Calculated properties

With r2SCAN+rVV10, we obtain for a wurtzite-type Zn0.67Mg0.33O(0001) capacitor with N-terminated ZrN(111) electrodes at zero bias (t = 8 cation layers, cation-ordered alloy (minority species in zigzag chains), ZrN (B1) strained to lattice-match the film, abrupt monodomain model, P directed away from this interface) (remark: not checked against measurements; an electrode reconstructed) a distance from the film's outermost cations to the electrode's first plane of 3.12 Å, a buckling of the electrode's first plane of 0.04 Å, a Bader charge of the nearer half of the electrode of 3.62 e/nm², a mean Bader charge of the film's outermost O of -1.40 e and a greatest height of the film's O beyond its outermost cations of 0.59 Å.
Calculations on the TiB2(0001)/w-Ga0.67Sc0.33N(0001)/TiB2(0001) junction in short circuit with B termination of both electrodes (8 cation planes thick, ordered alloy with zigzag chains of the rarer cation, AlB2-type TiB2 strained to fit the film, single domain, at the interface that the polarization points away from) with r2SCAN+rVV10 (remark: not checked against measurements; the electrode is strained by up to 5.3%; an electrode reconstructed; an interface reacted) yield a distance from the film's outermost cations to the electrode's first plane of 2.50 Å, a buckling of the electrode's first plane of 1.09 Å, a Bader charge of the nearer half of the electrode of 10.54 e/nm², a mean Bader charge of the film's outermost N of -1.93 e and a greatest height of the film's N beyond its outermost cations of 2.88 Å.
Calculations on a polar Pca2_1 Hf0.5Zr0.5O2(001) slab between two RuAl(110) electrodes held at the same potential (8 cation planes thick, ordered alloy, CsCl-type RuAl strained to fit the film, abrupt single-domain model, polarization counted from cubic fluorite, with 1/2 O removed and 1/2 N added for each outermost cation at its top interface, polarized away from the top interface, at the interface that the polarization points toward) with r2SCAN+rVV10 (remark: not checked against measurements; the film reconstructed here) yield a distance from the film's outermost cations to the electrode's first plane of 2.43 Å, a buckling of the electrode's first plane of 0.52 Å, a Bader charge of the nearer half of the electrode of 0.52 e/nm², a mean Bader charge of the film's outermost O of -1.38 e and a greatest height of the film's O beyond its outermost cations of 0.91 Å.
Calculations on the short-circuited IrO2(100)/Pca2_1-Hf0.5Zr0.5O2(001)/IrO2(100) heterostructure with each electrode terminated by its O plane (8 cation planes thick, ordered alloy, rutile IrO2 strained to fit the film, abrupt single-domain model, polarization counted from cubic fluorite, with 1/2 O added and 1/2 H added for each outermost cation at its top interface, polarized toward the top interface, at the interface that the polarization points away from) with r2SCAN+rVV10 (remark: not checked against measurements; the film reconstructed here) yield a distance from the film's outermost cations to the electrode's first plane of 1.79 Å, a buckling of the electrode's first plane of 0.35 Å, a Bader charge of the nearer half of the electrode of -0.21 e/nm², a mean Bader charge of the film's outermost O of -1.04 e and a greatest height of the film's O beyond its outermost cations of 1.61 Å.
With r2SCAN+rVV10, we obtain for the ZrB2(0001)/w-Zn0.67Mg0.33O(0001)/ZrB2(0001) junction in short circuit with B termination of both electrodes (8 cation planes thick, ordered alloy with zigzag chains of the rarer cation, AlB2-type ZrB2 strained to fit the film, abrupt single-domain model, at the interface that the polarization points toward) (remark: not checked against measurements) a distance from the film's outermost cations to the electrode's first plane of 2.25 Å, a buckling of the electrode's first plane of 0.06 Å, a Bader charge of the nearer half of the electrode of -3.01 e/nm², a mean Bader charge of the film's outermost O of -1.40 e and a greatest height of the film's O beyond its outermost cations of -0.69 Å.
Calculations on a shorted metal-ferroelectric-metal structure of Pca2_1 HfO2(111) with Ru(0001) as top and bottom electrodes (6 cation planes thick, hcp Ru strained to fit the film, abrupt single-domain model, polarization counted from cubic fluorite, with 1 O removed for each outermost cation at its top interface, polarized away from the top interface, at the interface that the polarization points toward) with r2SCAN+rVV10 (remark: not checked against measurements) yield a distance from the film's outermost cations to the electrode's first plane of 2.78 Å, a buckling of the electrode's first plane of 0.15 Å, a Bader charge of the nearer half of the electrode of -0.90 e/nm², a mean Bader charge of the film's outermost O of -1.27 e and a greatest height of the film's O beyond its outermost cations of 0.77 Å.
With r2SCAN+rVV10, we obtain for a wurtzite-type ZnO(0001) capacitor with Ti-terminated TiC(111) electrodes at zero bias (8 cation planes thick, rock-salt TiC strained to fit the film, single domain, at the interface that the polarization points toward) (remark: not checked against measurements; the electrode is strained by up to 5.7%; an interface reacted; the film reconstructed here) a distance from the film's outermost cations to the electrode's first plane of 3.01 Å, a buckling of the electrode's first plane of 0.00 Å, a Bader charge of the nearer half of the electrode of 10.48 e/nm², a mean Bader charge of the film's outermost O of -1.31 e and a greatest height of the film's O beyond its outermost cations of 1.94 Å.
Calculations on a shorted capacitor of wurtzite Al0.86B0.14N (0001) between W(111) electrodes (8 cation planes thick, ordered alloy with zigzag chains of the rarer cation, bcc W strained to fit the film, abrupt single-domain model, at the interface that the polarization points toward) with r2SCAN+rVV10 (remark: not checked against measurements; the film reconstructed here) yield a distance from the film's outermost cations to the electrode's first plane of 2.03 Å, a buckling of the electrode's first plane of 0.23 Å, a Bader charge of the nearer half of the electrode of -3.80 e/nm², a mean Bader charge of the film's outermost N of -2.34 e and a greatest height of the film's N beyond its outermost cations of -0.06 Å.